Simulation summary

| crystal | symmetry | system | method | result |
|---|---|---|---|---|
| Co(CH3NC(CH3)NCH2)* on Co/Si-terminated CoSi(100) | - | - | rev-vdW-DF2 | net Bader charge of the adsorbate -0.90 e; adsorption-induced work function change at a coverage of one adsorbate per 1.17 nm² -1.14 eV; highest harmonic vibrational frequency of the adsorbate 3057 cm-1 |
| InGaZnO4 | P2/m | Ir on Ga's site, with its cations ordered, net spin 1 μB at charge +3 and 0 μB at charge +2 | DD-r²SCAN | (+3/+2) CTL above the VBM 0.52 eV; (+3/+2) CTL below the CBM 3.56 eV |